First-principles data

crystal & method & remark & electron barrier [eV] & hole barrier [eV] \\
\hline
hexagonal V$_{2}$AlC(0001)/trigonal La$_{2}$O$_{3}$(0001) stack & r²SCAN+rVV10 with HSE06 band edges & this method failed a lab check: a barrier's change between two metals on one substrate & 0.81 & 4.46 \\